Simulation summary

Calculations on ScGe2SbTe5 in P3m1 with LDA yield a m_h* (harmonic average over directions) of 0.202 mₑ. With PBEsol+D3(BJ), we obtain for C15H15N3O2 in P-1 (under 4 GPa pressure) a m_h* (harmonic average over directions) of 2.258 mₑ. With PBEsol, we obtain for CeCuIn2 in Cmcm (remark: doubtful: the average over energy may be far from the value at the Fermi level itself, and can even change the other way) an average DOS within approximately ±0.2 eV of the Fermi level of 2.951 states/eV per atom. With MACE-MPA-0 (machine-learned potential), we obtain for Mn5NiCo6 in Cmmm a formation enthalpy of 0.00 eV atom⁻¹. Calculations on CdPb4SeTe4 in Imm2 with PBEsol yield a V/N of 31.9 Å3/atom. Calculations on La3Sb2Te in P-3m1 with HSE06 yield a computed VBM–CBM gap of 0.00 eV. Calculations on TiNbC in P3m1 (P3m1 order with 25% unlike pairs) with SOGGA11 yield a formation enthalpy of -0.74 eV atom⁻¹. Calculations on Ga4Te2SeS in Pm (+2% axial strain along [010] at fixed cross-section) with rev-vdW-DF2 yield a strain energy of 2.374 meV atom⁻¹ and an applied uniaxial stress (σ > 0 for tension) of 1.437 GPa. With HSE06, we obtain for Rb2I3BrF2 in I4mm a computed VBM–CBM gap of 2.25 eV. Calculations on Sr2Pb2SiGe in Imma with MACE-MPA-0 (machine-learned potential) yield a V/N of 30.9 Å3/atom. With PBEsol, we obtain for ilmenite-type MgSnO3 a G_Hill of 78.69 GPa, a Young's modulus (Voigt–Reuss–Hill average) of 201.4 GPa, a single-crystal elastic constant C11 of 288.9 GPa, a single-crystal elastic constant C12 of 124.2 GPa and a single-crystal elastic constant C13 of 83.66 GPa. Calculations on Hg2BeSTe2 in I-4m2 with r2SCAN yield a single-crystal elastic constant C33 of 73.39 GPa, a single-crystal elastic constant C44 of 25.35 GPa, a ν_VRH of 0.330, a polycrystalline longitudinal sound velocity of 3.349 km s⁻¹, a polycrystalline shear wave velocity of 1.687 km s⁻¹ and a θ_D^el of 185.8 K. Calculations on Nb6Mo5Ni in Immm with LDA yield a computed VBM–CBM gap of 0.00 eV. Calculations on YSc2Al2N5 in C2/m (+0.5% biaxial strain in the (001) plane) with PET-OMat-S (machine-learned potential) yield a V/N of 11.1 Å3/atom. Calculations on Y4V3GaO12 in P-1 with MACE-MPA-0 (machine-learned potential) yield a V/N of 11.7 Å3/atom. With r2SCAN+D3(BJ), we obtain for C10H10Br4N2Zn in P2_1/c a computed VBM–CBM gap of 2.00 eV. Calculations on C3H6Te in P2_1/c with HSE06+D3(BJ) yield a computed E_g^dir of 1.928 eV. With PBEsol+D3(BJ), we obtain for CO2 in Pbcn (under 1.5 GPa pressure) (remark: doubtful) a m_h* (harmonic average over directions) of 2.861 mₑ. Calculations on Cu8Ge in I4/mmm with LDA yield an average DOS within approximately ±0.2 eV of the Fermi level of 0.279 states/eV per atom. With OFR2, we obtain for La2Ru2GaSi in P4mm (remark: doubtful: it includes the strain energy of another functional's geometry) a formation enthalpy of -0.67 eV atom⁻¹. With rMS-RPBEl, we obtain for DyPtSb in I-4m2 (+2% uniaxial strain along [001]) a magnetic moment of 0.00 μB/atom. Calculations on LiCuSe in P6_3/mmc with PBEsol yield a formation enthalpy of -0.62 eV atom⁻¹. Calculations on Mg6MnAs2 in P-62m with PET-OMat-S (machine-learned potential) yield a V/N of 19.7 Å3/atom. With WC, we obtain for Zr2FeN in P63/mmc an average DOS within approximately ±0.2 eV of the Fermi level of 0.469 states/eV per atom, a spin polarization around the Fermi energy of -6.78 % and a highest spin moment of any atom of 1.187 Bohr magnetons.